| Compound | Case | Method | Smallest manganese–carbon internuclear separation (central atom to ligand) [Å] | Longest Mn(center)–C(ligand) distance [Å] | min ∠C-Mn-C [°] | max. bond angle C-Mn-C [°] |
|---|---|---|---|---|---|---|
| gaseous Mn(CF3)(CO)5⁺ | doublet, cation of: pentacarbonyl(trifluoromethyl)manganese | ωB97X-D3(BJ) | 1.956 | 2.060 | 84 | 176 |